Simulation summary

Crystal  Theory  Remark  Reaction energy E_rxn, non-interacting separate adsorbates [eV]
the reaction Mo(Cp)* + H* → Mo* + CpH* on Si-terminated hexagonal MoSi2(10-11)  RPBE//rev-vdW-DF2  this method puts whole depositions too far uphill  1.90